First-principles data

crystal; case; functional; remark; ⟨dNN⟩ around In [Å]; distance from In to its closest neighboring atom [Å]; longest first-neighbour distance around the indium atom [Å]; magnitude of the In off-centring from the lattice site [Å]; avg. NN bond length of the replaced host atom (undoped) [Å]; ⟨Δa/a⟩ expected on full cell relaxation [%]
substitutionally In-doped Zn2SnO4 (P4122) (6.25% of Zn sites, 1.5×10²¹ cm⁻³); neutral charge state, periodic dopant images, 6 O nearest neighbours, cell held at the pristine r2SCAN lattice, site symmetry 2; r2SCAN meta-GGA; "not checked against measurements; another form is close in energy, and other methods may prefer it"; 2.161; 2.115; 2.213; 0.00; 2.123; 0.607